Simulation summary

At the r²SCAN+rVV10 level, Pbca ZnAs(100) on F-43m BN(110) shows a work of separation W_sep of 0.46 J/m^2, a shortest interatomic distance across the interface of 2.19 Å and an interface dipole (ID) of -0.43 eV. According to HSE06 with spin–orbit coupling, Ge0.9375Sn0.0625/Si0.5625Ge0.4375 on Ge(001) has a conduction-band offset (Si0.5625Ge0.4375 minus Ge0.9375Sn0.0625) of -0.354 eV, a valence-band offset (Ge0.9375Sn0.0625 minus Si0.5625Ge0.4375) of 0.448 eV, a computed energy gap of Ge0.9375Sn0.0625 of 0.546 eV and a computed energy gap of Si0.5625Ge0.4375 of 0.640 eV.